First-principles data

## KNaH₂O₂ in Pm, No. 6
PBE results
volume: 15.0 Å³/atom

## TiZrN2 in C2/m
PET-OMat-S (machine-learned potential) results
volume: 11.0 Å³/atom

## CuAgIn₅Sn in P4mm, No. 99, (1+1) SL
PET-MAD-S 1.6 (machine-learned potential) results
volume: 22.4 Å³/atom

## TiTaN₂ in P6̄m2, No. 187
PET-MAD-S 1.6 (machine-learned potential) results
volume: 10.0 Å³/atom